Simulation summary

At the RPBE//rev-vdW-DF2 level, cyclo[C(CH(CH₃)₂)CH₂CH₂C(CH₃)CHCH]* → cyclo[C(CH(CH₃)₂)CHCH₂C(CH₃)CHCH]* + H* on Ru(101̄5) shows an activation energy from the adsorbed reactant of 0.33 eV and a transition-state energy referenced to the vapor-phase reactant of -0.76 eV. At the RPBE//rev-vdW-DF2 level, the reaction Mo((CH3)3CN)2(N(CH3)2)2* → Mo((CH3)3CN)2(N(CH3)2)* + N(CH3)2* on Mo(110) shows an activation energy from the adsorbed reactant of 0.64 eV and a transition-state energy referenced to the vapor-phase reactant of 0.21 eV.